We ran GGA-PBE on SrMnIn2 (P4/nmm) and found that its volume is 30 Å^3/atom.

When MoS₆Sn₂ (C2/m) (uniaxially strained by +2% along [100]) is calculated with rev-vdW-DF2, the total magnetic moment per atom is 0.1 μB per atom.